When bond cleavage in cyclo[C(CHCO)CHCHCHCH]* yielding cyclo[C(CH)CHCHCHCH]* and CO* on the Rh(100) slab is calculated with optB88-vdW//rev-vdW-DF2 (remark: the same calculation in rev-vdW-DF2 missed its lab check), the activation energy (Ea) relative to the adsorbed reactant state is 0.55 eV.
When the reaction Al(acac)I* → AlI* + acac* on Al/Cu-terminated θ-CuAl2(101) (acac: acetylacetonate) is calculated with r2SCAN+rVV10//rev-vdW-DF2 (remark: the same calculation in rev-vdW-DF2 missed its lab check), the activation energy (Ea) relative to the adsorbed reactant state is 1.27 eV.